First-principles data

Crystal	Symmetry	Method	Result
Ni5Ir	P-62m	r²SCAN	√⟨u²⟩ per Cartesian component for Ni at 0 K 0.040 Å; √⟨u²⟩ per Cartesian component for Ir at 0 K 0.027 Å
cubic MgZr3N	#221	r²SCAN	√⟨u²⟩ per Cartesian component for Mg at 0 K 0.054 Å; √⟨u²⟩ per Cartesian component for Zr at 0 K 0.038 Å; √⟨u²⟩ per Cartesian component for N at 0 K 0.054 Å
Sr2AlRuO6	Fm-3m	r²SCAN	√⟨u²⟩ per Cartesian component for Sr at 0 K 0.039 Å; √⟨u²⟩ per Cartesian component for Al at 0 K 0.043 Å; √⟨u²⟩ per Cartesian component for Ru at 0 K 0.028 Å; √⟨u²⟩ per Cartesian component for O at 0 K 0.057 Å
tetragonal K2Na4Be2O5	#136	r²SCAN	√⟨u²⟩ per Cartesian component for K at 0 K 0.060 Å; √⟨u²⟩ per Cartesian component for Na at 0 K 0.063 Å; √⟨u²⟩ per Cartesian component for Be at 0 K 0.060 Å; √⟨u²⟩ per Cartesian component for O at 0 K 0.063 Å
hexagonal Y2PtSi3	#191	r²SCAN	√⟨u²⟩ per Cartesian component for Y at 0 K 0.039 Å; √⟨u²⟩ per Cartesian component for Pt at 0 K 0.031 Å; √⟨u²⟩ per Cartesian component for Si at 0 K 0.049 Å
cubic TiMnIrSi	#216	r²SCAN	√⟨u²⟩ per Cartesian component for Ti at 0 K 0.036 Å; √⟨u²⟩ per Cartesian component for Mn at 0 K 0.036 Å; √⟨u²⟩ per Cartesian component for Ir at 0 K 0.026 Å; √⟨u²⟩ per Cartesian component for Si at 0 K 0.045 Å
RbMnP	P4/nmm	r²SCAN+rVV10	√⟨u²⟩ per Cartesian component for Rb at 0 K 0.050 Å; √⟨u²⟩ per Cartesian component for Mn at 0 K 0.046 Å; √⟨u²⟩ per Cartesian component for P at 0 K 0.052 Å
orthorhombic La2BiCuS5	#62	r²SCAN	√⟨u²⟩ per Cartesian component for La at 0 K 0.037 Å; √⟨u²⟩ per Cartesian component for Bi at 0 K 0.035 Å; √⟨u²⟩ per Cartesian component for Cu at 0 K 0.057 Å; √⟨u²⟩ per Cartesian component for S at 0 K 0.053 Å
hexagonal Ca3SbBO3	#194	r²SCAN	√⟨u²⟩ per Cartesian component for Ca at 0 K 0.050 Å; √⟨u²⟩ per Cartesian component for Sb at 0 K 0.039 Å; √⟨u²⟩ per Cartesian component for B at 0 K 0.053 Å; √⟨u²⟩ per Cartesian component for O at 0 K 0.061 Å
half-Heusler ZrRuTe	-	r²SCAN	√⟨u²⟩ per Cartesian component for Zr at 0 K 0.034 Å; √⟨u²⟩ per Cartesian component for Ru at 0 K 0.033 Å; √⟨u²⟩ per Cartesian component for Te at 0 K 0.032 Å
trigonal SrMg2Bi2	#164	r²SCAN+rVV10	√⟨u²⟩ per Cartesian component for Sr at 0 K 0.047 Å; √⟨u²⟩ per Cartesian component for Mg at 0 K 0.062 Å; √⟨u²⟩ per Cartesian component for Bi at 0 K 0.036 Å
Mg2VN3	Cmc21	r²SCAN	√⟨u²⟩ per Cartesian component for Mg at 0 K 0.052 Å; √⟨u²⟩ per Cartesian component for V at 0 K 0.036 Å; √⟨u²⟩ per Cartesian component for N at 0 K 0.054 Å
rhombohedral ThHTeI	#160	r²SCAN+rVV10	√⟨u²⟩ per Cartesian component for Th at 0 K 0.030 Å; √⟨u²⟩ per Cartesian component for H at 0 K 0.140 Å; √⟨u²⟩ per Cartesian component for Te at 0 K 0.038 Å; √⟨u²⟩ per Cartesian component for I at 0 K 0.041 Å
AgAlSiTe4	I-4	r²SCAN+rVV10	√⟨u²⟩ per Cartesian component for Ag at 0 K 0.050 Å; √⟨u²⟩ per Cartesian component for Al at 0 K 0.056 Å; √⟨u²⟩ per Cartesian component for Si at 0 K 0.051 Å; √⟨u²⟩ per Cartesian component for Te at 0 K 0.041 Å
orthorhombic Sr3SiP4	#62	r²SCAN	√⟨u²⟩ per Cartesian component for Sr at 0 K 0.045 Å; √⟨u²⟩ per Cartesian component for Si at 0 K 0.050 Å; √⟨u²⟩ per Cartesian component for P at 0 K 0.053 Å
monoclinic ZrSeS	#11	r²SCAN+rVV10	√⟨u²⟩ per Cartesian component for Zr at 0 K 0.041 Å; √⟨u²⟩ per Cartesian component for Se at 0 K 0.041 Å; √⟨u²⟩ per Cartesian component for S at 0 K 0.050 Å